## CsAgO in I4/mmm, No. 139
r2SCAN results
D_calc: 5.23 g/cm^3
formation energy ΔE_cp relative to the most competing phases: -71 meV/atom
crystal binding energy relative to isolated atoms: 3.00 eV/atom
experimental value: CsAgO (KAgO type, I-4): density = 5.1 g/cm³ (directly measured density)

## CsBF4 in Pnma
r2SCAN results
D_calc: 3.43 g/cm^3
formation energy ΔE_cp relative to the most competing phases: -233 meV/atom
crystal binding energy relative to isolated atoms: 4.95 eV/atom
experimental value: density = 3.305 g/cm³ (barite type)

## FeCl2 in Cmc21, No. 36
r²SCAN+U+rVV10 results
D_calc: 3.24 g/cm^3
formation energy ΔE_cp relative to the most competing phases: -263 meV/atom
experimental value: FeCl2 (lawrencite, R-3m): density = 3.212 g/cm³ (X-ray)

## BaNbF7 in R3, No. 146
r2SCAN results
D_calc: 4.87 g/cm^3
crystal binding energy relative to isolated atoms: 5.36 eV/atom

## Rb2FeAuF6 in I4/m, No. 87
r²SCAN+U results
D_calc: 5.04 g/cm^3
formation energy ΔE_cp relative to the most competing phases: 122 meV/atom

## BaB2O4 in P21/c
r²SCAN+rVV10 results
D_calc: 4.78 g/cm^3
crystal binding energy relative to isolated atoms: 6.69 eV/atom
experimental value: BaB2O4 (β, R3c): density = 3.849 g/cm³

## Sr5Sn2As6 in Pbam, No. 55
r2SCAN results
D_calc: 4.91 g/cm^3
formation energy ΔE_cp relative to the most competing phases: -12 meV/atom
crystal binding energy relative to isolated atoms: 3.60 eV/atom

## NaZnN in Pmn21, No. 31
r2SCAN results
D_calc: 4.03 g/cm^3
formation energy ΔE_cp relative to the most competing phases: -22 meV/atom
crystal binding energy relative to isolated atoms: 2.58 eV/atom
D(E_F): 0.02 per eV per atom